{"compound": "wurtzite AlN", "system": "complex formed by aluminum-site yttrium and aluminum-site beryllium (Y_Al–Be_Al), charge 0, spin 1/2, about C1 symmetry, nucleus: Al with 4 N at 1.84 to 1.94 Å, 1.94 Å from the atom with the most spin", "method": "PBEsol on HSE06 geometries", "²⁷Al C_Q [MHz]": 6.94, "atomic spin population (Voronoi partitioning) [electrons]": 0.002}
{"compound": "corundum (Al₂O₃)", "system": "complex formed by a hydrogen interstitial defect and aluminum-site calcium (Hᵢ–Ca_Al), charge -1, spin 1/2, about C1 symmetry, nucleus: Al with 6 O at 1.84 to 1.98 Å and 1 H at 1.91 Å, 1.91 Å from the atom with the most spin", "method": "DFT-HSE06", "remark": "this charge is never the stable one", "²⁷Al C_Q [MHz]": -3.54, "quadrupole asymmetry parameter": 0.51, "atomic spin population (Voronoi partitioning) [electrons]": 0.004, "N_s↑ − N_s↓ in the atom's PAW sphere [electrons]": -0.003, "d-orbital spin population in the atom's PAW sphere [electrons]": 0.006}